Calculated properties

## oxygen vacancy near the a-Al2O3/a-In3GaZn2O8 interface, at a depth of 6.7 Å in amorphous In3GaZn2O8 from interface 2
TASK results
remark: one site in one model; the glass itself may hold the carrier; the defect moves or rebonds away from this site; a lower structure may be missing; the same calculation in HSE06 missed its lab check
(+2/0) charge transition level above the VBM of amorphous In3GaZn2O8: 1.90 eV

## complex of an O vacancy and 2 substitutional La (replacing 2 neighboring Hf) close to the amorphous HfO2/amorphous In3GaZn2O8 interface, at a depth of 0.1 Å in amorphous HfO2 from interface 1
HSE06 results
remark: one site in one model; this method missed its lab check
(+2/0) charge transition level above the VBM of amorphous In3GaZn2O8: 1.02 eV